Crystal & Symmetry & Method & Short-wavelength phase-matching limit of the SHG output [nm] & Birefringence Δn at 1064 nm & Birefringent walk-off at the best phase-matching orientation for a 1064 nm pump [°] \\
\hline
Hf$_3$GeO$_8$ & I$\bar{4}$2m & crystal optics for second-harmonic generation (r2SCAN's bands, shifted to HSE06's gap) & 336 & 0.069 & 1.5 \\